At the r²SCAN+rVV10 level, a (001) slab of Ba₂NiO₄ (I4/mmm) (t_film = 6.4 Å) shows a surface energy of 0.50 J m⁻².
According to r2SCAN, a (001) slab of BaIrO₅ (P-1) (t_film = 13.2 Å) has a surface energy of 0.43 J m⁻².
According to PBEsol+D3(BJ), a (110) slab of SrCaGe (F-43m) (t_film = 5.2 Å) (remark: doubtful: it includes the strain energy of another functional's geometry) has a surface energy of 0.85 J m⁻².
According to PBEsol, a (010) slab of Ge₅Si₃C₂ (Imm2) (t_film = 3.6 Å) has a surface energy of 0.79 J m⁻².